| Formula | Space group | System | Theory | Remark | Result |
|---|---|---|---|---|---|
| CoSi2 | Fm-3m | Cd on Co's site | optB86b-vdW on r2SCAN geometries | not checked against measurements | solution energy (against bulk Cd and bulk Co) 3.89 eV |
| amorphous Al2SiO5 | - | one Kr atom, at one cell's lowest site, centred 2.42 Å from the nearest atom of the undisturbed glass, closest contact Kr to O 2.79 Å | r2SCAN on r2SCAN+rVV10 geometries | not checked against measurements; a learned potential made the glass; bonds of the glass change | solution energy (from the free gas, negative if bound) 0.86 eV |